Simulation summary

Sr2ZrTiO6 (P4/m); rigid-ion Morse (force field) (remark: doubtful: the cell and its end members may not have kept one structure); alloy formation enthalpy from the P4/mbm parent compounds SrTiO3 and SrZrO3 11.00 meV atom⁻¹